Compound, Symmetry, System, Method, Remark, Result
rhombohedral B4N2AsP, #160, "(11-20) face, 7.4 Å thick film", BLYP, -, ionization energy 4.3 eV
HfNi3, P63/mmc, "(0001) surface, 8.6 Å film", GGA-PBE, doubtful, density of states within about 0.2 eV of the Fermi level 0.591 states/eV per atom